DFT results

We ran r²SCAN+rVV10 on ordered Ba₀.₅Ca₀.₅LaSe₂ (P2/m) (remark: metallic, and in good metals electrons carry most of the heat) and found that its B/G is 1.83, its speed of longitudinal sound waves is 4.34 km/s, its transverse sound velocity is 2.44 km/s, its average sound velocity is 2.71 km/s, its Debye temperature is 262 K and its amorphous limit of the lattice thermal conductivity is 0.54 W/mK.

We ran r²SCAN on Ac1 H8 Li2 Rh1 (P3̄m1) and found that its B/G is 1.40, its speed of longitudinal sound waves is 4.54 km/s, its transverse sound velocity is 2.75 km/s, its average sound velocity is 3.04 km/s, its Debye temperature is 421 K and its amorphous limit of the lattice thermal conductivity is 1.2 W/mK.